First-principles data

Formula  System  Functional  Remark  Result
α-cristobalite SiO₂(101) with a single-silanol density of 4.9 nm⁻²  band of the O-H stretch of OH bonded to Si (2 modes per cell) at the reacting site before the step O-H* + InMe3 → O-InMe2* + CH4, cell covering 1.6 square nanometres  r2SCAN+rVV10  -  average interatomic distance in the bonds that stretch 0.964 Å; Cartesian interatomic force constant along the bond 48.9 eV/Å²
otherwise clean Si(001)-(2×1) surface  band of the Ge-H stretch of GeH bonded to Ge and two Si (one mode per cell) at the reacting site before the step Cl* + H* → HCl(g) (at the two atoms of one dimer (Ge-Cl and Ge-H)), cell covering 2.4 square nanometres  r2SCAN+rVV10  -  average interatomic distance in the bonds that stretch 1.534 Å; Cartesian interatomic force constant along the bond 15.6 eV/Å²
β-Si3N4(0001) with 6.0 NH2 and 6.0 NH per nm²  band of the antisymmetric C-H stretch of CH3 bonded to N (2 modes per cell) at the reacting site after the step N-H* + SiMe3(NMe2) → N-SiMe2(NMe2)* + CH4, 1.5 nm² cell  rev-vdW-DF2  the product may have lower forms  average interatomic distance in the bonds that stretch 1.100 Å
Ge(100)-(2×1), with one OH and one H on each dimer, and every OH on the same side of the row  band of the Ge-O stretch of OH bonded to Ge (2 modes per cell) at the reacting site before the step O-H* + Hf(NEtMe)4 → O-Hf(NEtMe)3* + HNEtMe, 1.3 nm² cell  DFT (PBEsol)  -  average interatomic distance in the bonds that stretch 1.807 Å